{"formula": "AlMo", "sg": "C2/m, no. 12", "xc": "r²SCAN+SOC", "ΔHf [eV per atom]": -0.2}
{"formula": "Cr5B3", "sg": "I4/mcm, no. 140", "case": "-0.75% biaxial strain parallel to (001)", "xc": "SCAN+rVV10", "mean density of states in a window of roughly ±0.4 eV centred on EF [states/eV per atom]": 0.729, "E(ε) − E(0) [meV per atom]": 2.170, "average of the two in-plane principal stresses (tension taken as positive) [GPa]": -4.965}
{"formula": "spinel MgTi2O4", "case": "uniaxial strain ε = +1.2% along [111]", "xc": "PBEsol+DMFT", "largest paramagnetic-state d-shell local moment at long times [μ_B]": 0.533, "maximum instantaneous local moment of a d shell [μ_B]": 1.391, "quasiparticle mass enhancement": 1.769}
{"formula": "In7P6Sb", "sg": "Cm, no. 8", "xc": "DFT (r2SCAN)", "theoretical E_gap [eV]": 0.5}